* the gas-phase dissociative ionization e⁻ + n-C6H14 → nPr⁺ (rearranged) + nPr + 2 e⁻, parent molecule: hexane: CCSD(T)//ωB97X-D3(BJ) thermodynamic threshold (T = 0 K) 11.03 eV
* Gd/Ta co-substituted Pca2₁ Hf0.5Zr0.5O2 (Gd on 3.12% of cation sites, Ta on 3.12% of cation sites), fully relaxed at zero stress, one Hf15Zr15GdTaO64 special quasirandom structure, uniform switching path that exchanges the polar and spacer layers: DFT-PBEsol (remark: not checked against measurements; another path to the same state is lower) energy barrier for polarization reversal 89.2 meV per formula unit
* bare Ru(0001), Cl atom (in ClGa; bonded to Ga) of reacted GaCl3 (split into ClGa (on Ru) and 2 × Cl (on Ru)), coverage 0.99 per nm²: r2SCAN on r2SCAN+rVV10 geometries (remark: other products may be lower) ground-state QTAIM charge of Cl -0.55 e
* hydrogen-passivated Si(100)-2×1 surface with one hydrogen atom on each dimer atom, etch step (*Si)2(*SiH)SiF + HF(g) + H2O(g) → (*Si)(*SiH)SiF2 + *SiH + H2O(g) (HF breaking the Si-Si back bond, with H2O as the proton's relay; biaxially strained by -2%), computational cell spanning 1.14 nm² in the surface plane: r2SCAN+rVV10 zero-point correction ΔE_ZPE to the adsorption energy of the co-adsorbed reactant pair 0.17 eV, zero-point contribution to ΔE_rxn from separated reactants to separated products 0.02 eV
* amorphous In-Zn oxide (In:Zn = 1:1), O atom (bonded to 3 In and 1 Zn; 3.43 Å from the defect) at interstitial H (charge +1; as a hydroxyl; nearest metals Zn at 2.5 Å, Zn at 2.6 Å, Zn at 2.6 Å, Zn at 2.7 Å and Zn at 2.7 Å): HSE06 on r2SCAN geometries (remark: such values missed their lab check; a learned potential made the glass; the structure isn't a minimum in HSE06; includes a lasting rearrangement of the glass) ¹⁷O quadrupole coupling constant (C_Q) -2.08 MHz
* one molybdenum atom incorporated on the aluminum sublattice of IrAl at 4.4 Å below the Al/Ir-terminated (110) face: RPBE on rescaled rev-vdW-DF2 geometries (remark: the same calculation in rev-vdW-DF2 missed its lab check on pure metals) energy to replace one aluminum atom with molybdenum using the elemental solids as reservoirs 3.31 eV
* neutral Si atom interacting with a neutral Ni atom in vacuum, lowest state found, E(AB) − E(A) − E(B): scalar-relativistic CCSD(T) (remark: not checked against measurements) pair interaction energy at an interatomic distance of 0.2 Å 7483.6 eV, pair interaction energy at an interatomic distance of 0.25 Å 4747.9 eV, pair interaction energy at an interatomic distance of 0.3 Å 3096.4 eV, pair interaction energy at an interatomic distance of 0.35 Å 2097.8 eV, pair interaction energy at an interatomic distance of 0.4 Å 1462.9 eV, pair interaction energy at an interatomic distance of 0.45 Å 1047.3 eV
* interstitial boron impurity at a Σ5 [001](310) symmetric tilt boundary in NiAl (CsCl structure), areal solute density 1.29 atoms/nm²: DFT-PBEsol (remark: not checked against measurements) E_seg (best site, relative to the matching site in bulk NiAl, negative if bound) -3.53 eV
* substitutional Ni atom in the top layer of Pd(111): rev-vdW-DF2 (remark: magnetic, but relaxed without spin) Ni z-coordinate relative to the top atoms of the clean slab (positive towards vacuum) -0.20 Å, off-site displacement of Ni 0.20 Å, Ni–Pd NN distance 2.60 Å, atoms-in-molecules (AIM) charge of nickel 0.23 e, maximal displacement magnitude among host atoms 0.04 Å
* (10-14) surface of CoCl2, reaction Co(NMe3)2* + 2 Cl* → Co vacancy + CoCl2(NMe3)2(g) at a top Co atom (originally bonded to 5 Cl), simulation cell with a 1.49 nm² cross-section parallel to the surface: HSE06-D3(BJ)//r2SCAN+rVV10 (remark: not checked against measurements) ΔE_des of the etch product 1.75 eV
* neutral La atom interacting with a neutral Ir atom in vacuum, lowest unrestricted SCF solution located: scalar-relativistic PBE0 (remark: unlike r2SCAN's) number of unpaired electrons (n_α − n_β) at r = 0.6 Å 2
* gas-phase reaction HF + Si(OH)(OSiH3)3 → H2O + SiF(OSiH3)3, second reactant: a molecular model of a lone silanol; surface modeled: silica: ωB97X-D3(BJ) ΔS_r(T = 298 K, P = 1 bar) -8.9 J/(mol K), zero-point energy correction to the reaction enthalpy 2.5 kJ/mol
* CH-covered Ni-terminated δ-Ni2Si(100), indexed with b < a < c, 1.05 nm² of surface per periodic cell: r2SCAN+rVV10//rev-vdW-DF2 (remark: not checked against measurements) adlayer formation energy per adsorbate at 1.0/nm², with gaseous CH4 and H2 as reference states 1.61 eV, adlayer formation energy per adsorbate at 3.8/nm², with gaseous CH4 and H2 as reference states 1.77 eV, adlayer formation energy per adsorbate at 5.7/nm², with gaseous CH4 and H2 as reference states 1.89 eV, adlayer formation energy per adsorbate at 7.6/nm², with gaseous CH4 and H2 as reference states 1.98 eV
* amorphous In-Ga-Zn oxide (In:Ga:Zn = 3:1:2), O atom (bonded to 2 In and 1 Ga; 2.86 Å from the defect) at an O vacancy holding one H (charge +1; as H on metal; the missing O was bonded to 3 In and 1 Zn; nearest metals Zn at 2.0 Å, In at 2.2 Å, In at 2.5 Å, In at 2.5 Å and In at 3.6 Å): HSE06 on r2SCAN geometries (remark: such values missed their lab check; a learned potential made the glass) ¹⁷O quadrupole coupling constant (C_Q) 5.71 MHz
* Cu4TlS3 (P4/mmm, #123), after r2SCAN structural relaxation: r2SCAN+SOC areal ballistic conductance for transport normal to the (001) plane 0.132 ×10¹⁵ S/m², areal ballistic conductance for transport normal to the (100) plane 0.329 ×10¹⁵ S/m², areal ballistic conductance for transport normal to the (110) plane 0.294 ×10¹⁵ S/m², areal ballistic conductance for transport normal to the (101) plane 0.309 ×10¹⁵ S/m², areal ballistic conductance for transport normal to the (111) plane 0.286 ×10¹⁵ S/m²
* WCl5 (C2/m, #12): r2SCAN+rVV10//rev-vdW-DF2 (remark: open d shells are described poorly without a U; only collinear orders in a small cell were searched) total magnetic moment per formula unit 0.67 μ_B, largest atomic magnetic moment 0.74 μ_B